Li2B2S5 [Cmcm], Bi substituting for S (site 1 of 3), 1 in 30; TM; total magnetization of the cell 1 Bohr magnetons; maximum site-projected spin moment 0.360 Bohr magnetons
Al₂O₄Sn [Ama2], neutral interstitial Cu atom (Cuᵢ), 42-site supercell; GAM; total magnetization of the cell 1 Bohr magnetons; maximum site-projected spin moment 0.181 Bohr magnetons
chalcopyrite AgGaS₂, Pd-for-Ag substitution (Pd(Ag)), Pd doping level: 12.5%; PBEsol; total magnetization of the cell 0.992 Bohr magnetons; maximum site-projected spin moment 0.442 Bohr magnetons
BaMnS2O8 [R-3], neutral O vacancy (3-fold site), 36-atom cell; r²SCAN+rVV10; total magnetization of the cell 15 Bohr magnetons; maximum site-projected spin moment 4.416 Bohr magnetons